NaBO2 (Cmc21, No. 36), -1.5% [010] uniaxial strain / DFT (PBEsol) / calculated band gap 4.19 eV
GaAlBP3 (P3m1, No. 156) / DFT (PBEsol) (remark: doubtful) / static dielectric constant κ 11.4